Computed values

- β-gallia (C2/m, monoclinic), substitutional Be impurity at the Ga site, fourfold-coordinated (tetrahedral) Ga site, net charge +1: DFT-PBEsol beryllium–oxygen distance for the 2 closest oxygen neighbors 1.59 Å, spring constant along the Be–O axis for each of the 2 nearest O atoms 9.1 eV/Å², distance from Be to each of its 3rd to 4th closest O neighbors 1.67 Å, radial force constant per pair for the 3rd to 4th shortest Be–O distances 5.4 eV/Å²